DFT results

rev-vdW-DF2//r2SCAN+rVV10 gives the reaction N-H* + MoF6 → N-MoF5* + HF on NH₂/NH₃-terminated AlN(0001), with NH₂ on 3/4 and NH₃ on 1/4 of the topmost Al atoms (slab cell with a surface area of 1.00 nm²) (remark: r2SCAN+rVV10 missed its lab check on barriers; a lower path may exist; a proton moves first, over the path's highest saddle; other bonds change too; the polar slab has an unscreened field) a transition-state energy (relative to the separated reactants, after a proton's move) of -0.76 eV.

HSE06 on r2SCAN geometries gives a Zn atom (bonded to 4 O; 2.48 Å from the defect) at an O vacancy (charge +2; the missing O was bonded to 1 Ga and 2 Zn; nearest metals Zn at 2.2 Å, Ga at 2.3 Å, Zn at 2.5 Å, Zn at 3.1 Å and Ga at 3.7 Å) in low-density a-InGaZnO₄ (ρ = 5.53 g/cm³) (remark: such values missed their lab check; a learned potential made the glass) an electric quadrupole interaction constant C_Q(⁶⁷Zn) of -25.0 MHz.

r2SCAN-D4//ωB97X-D3(BJ) predicts that the gas-phase dissociation GaH2(NHtBu) → GaH(NHtBu) + H (remark: not checked against measurements) has a D_0 of 3.34 eV.

CCSD(T)-corrected RPA+rSE//r2SCAN+rVV10 gives SiH₄ on OCH₃-functionalized α-cristobalite SiO₂(101) (4.9 OCH₃ per nm²) (molecular adsorbate, areal density 0.61 nm⁻²) (remark: not checked against measurements) an energy of adsorption, negative when adsorption is favorable of -0.24 eV.